[r2SCAN+rVV10] Al(OH)₃ (#157): calculated density = 2.51 g/cc, cohesive energy of the solid = 4.62 eV per atom; vs lab value: Al(OH)3 (P21/c): cohesive energy = 716.42 kcal/mol (enthalpy of atomisation at 298.15 K); Al(OH)3 (bayerite, P21/c): density = 2.53 g/cm³ (298 K)
[r2SCAN+D4] Y₂BiS₃Cl₃ (#59): calculated density = 3.98 g/cc, signed distance to the hull of all other phases (positive above) = 49 meV per atom
[r2SCAN+rVV10] NaTlCl₂ (#63): calculated density = 4.69 g/cc, cohesive energy of the solid = 3.16 eV per atom
[r2SCAN+rVV10] La₃MoN₅ (#140): calculated density = 6.93 g/cc, signed distance to the hull of all other phases (positive above) = -2 meV per atom, cohesive energy of the solid = 6.20 eV per atom
[DFT (r2SCAN)] MgCuSi (#62): calculated density = 4.24 g/cc, cohesive energy of the solid = 3.57 eV per atom, density of states at the Fermi level = 0.306 per eV per atom
[r2SCAN+rVV10] BiRuSe (#14): calculated density = 10.28 g/cc, signed distance to the hull of all other phases (positive above) = -43 meV per atom, cohesive energy of the solid = 4.30 eV per atom
[DFT (r2SCAN)] Pb₄Cu₃TcO₁₂ (#146): calculated density = 8.83 g/cc, signed distance to the hull of all other phases (positive above) = 118 meV per atom, cohesive energy of the solid = 4.18 eV per atom, density of states at the Fermi level = 0.08 per eV per atom
[DFT (PBE)] NaCl-type PrAs: calculated density = 6.35 g/cc, signed distance to the hull of all other phases (positive above) = -323 meV per atom, density of states at the Fermi level = 0.11 per eV per atom; vs lab value: density = 6.606 g/cm³ (NaCl type)